Computed values

- InGaZnO$_4$ (amorphous), In atom (bonded to 5 O; to 6 O without the defect; 3.50 Å from the defect) at an O vacancy holding one H (charge -1; as H on metal; the missing O was bonded to 1 In, 2 Ga and 1 Zn; nearest metals Ga at 2.0 Å, Zn at 2.0 Å, Ga at 2.2 Å, In at 2.4 Å and Zn at 3.3 Å): HSE06 on r2SCAN geometries (remark: such values missed their lab check, which had only other elements; a learned potential made the glass; it may ionize in a larger cell; metals trap two of the electrons, and in HSE06 such forms are almost never as stable as charge +1) nuclear quadrupole interaction constant C_Q(¹¹⁵In) -235 MHz